Calculated properties

Q: What does r2SCAN give for GdSc3O6 (space group Ia-3)?
A: The cell volume per atom is 12.8 Å³ per atom.